First-principles data

Compound; Symmetry; Theory; Result
Zn7S4Se3; R3m, rhombohedral; DFT (PBE); volume 21.8 Å³/atom
Zr2Nb3N5; R-3m; PET-OMAD-S (machine-learned potential); lowest optical phonon at the zone centre (negative if imaginary) 103.6 cm⁻¹